Simulation summary

Crystal & Space group & System & Method & Remark & Result \\
\hline
InAl3AsSb3 & #8 & P = 2 GPa & HSE06 & - & first-shell As bond distance (max.) 2.535 Å; volume strain εV -3.260 % \\
TaNb5Cd3Ag & Amm2 & - & r2SCAN & - & near-Fermi-level density of states (DOS, window half-width ≈ 0.4 eV) 0.592 states/eV per atom; maximum zone-centre vibrational frequency of the computational cell 225.2 cm-1; mixing energy relative to Ta6Cd3Ag and Nb6Cd3Ag in the Amm2 structure -2.452 meV per atom \\
Ti4MoWAl6 & C2/m & - & r2SCAN+D3(BJ)-ATM & - & E_form -0.4 eV/atom \\
TaFe2Ni & #123 & P = 2.5 GPa & r2SCAN & - & lowest optical phonon frequency at Γ (imaginary shown as negative) 166.2 cm-1 \\
Hg2Cd2Se3Te & #6 & +1.5% biaxial strain in (100), no Poisson relaxation & Stillinger-Weber (force field) & - & lowest optical phonon frequency at Γ (imaginary shown as negative) 51.04 cm-1 \\
La4S2TeSeH4 & #12 & +2.4% (001) biaxial strain & r2SCAN & - & first-shell La bond distance (max.) 2.435 Å; strain perpendicular to the (001) plane -1.178 % \\
CaMnF6 & #148 & +1.5% (0001) biaxial strain & SevenNet-l3i5 (machine-learned potential) & - & energy difference ΔE with respect to the unstrained lattice 0.027 meV per atom; average in-plane normal stress (+ tensile, − compressive) 0.024 GPa \\
Hf2OSe & P63/mmc & - & SCAN & - & near-Fermi-level density of states (DOS, window half-width ≈ 0.2 eV) 0.252 states/eV per atom \\
SnCSi & #44 & +2.4% (001) biaxial strain & r2SCAN & - & mean atomic volume 18 Å³/atom \\
BaMnO2 & #63 & at the lattice parameters of BaCuO2 & r2SCAN & without LO-TO splitting & highest Γ-point phonon frequency 581 cm-1 \\
Rb2MgCl4 & #139 & - & r2SCAN+D3(BJ)-ATM & - & static εr 6 \\
TaAgAl & #107 & - & HSE06 & - & K0 139 GPa \\